Co6BaAs4 in I4/mmm, no. 139, gallium on the arsenic site (GaAs) (4-fold site), on 1 of 16 sublattice sites / r2SCAN / a-axis length 3.796 Å / length of lattice vector c 23.78 Å / mean distance between the dopant and its 4 nearest neighbours 2.320 Å / change in average atomic volume 0.125 %